The initial uptake of tricarbonyl(trimethylenemethane)ruthenium after the inhibitor pentanenitrile (100 Pa; a layer with a one-molecule gap in each cell wherever it stays) on Ru(0001) (bare) versus SiOCH, represented by methylated amorphous SiO2 with 2.8 Si–CH3 and 1.4 OH per nm² (at 10 Pa precursor) was studied in transition-state theory on r2SCAN+rVV10 (no better than guessing on published processes) (remark: this method missed its lab check on sticking probabilities; first steps on ideal surfaces, not a film's selectivity; one patch of a glass that a learned potential made; the slab may have a lower form; this approach missed its lab check on selectivity; uptake on Ru(0001) may be too high; uptake on SiOCH may be too low), where its log10(R_Ru(0001)/R_SiOCH) for uptake at 150 °C equals 11.0.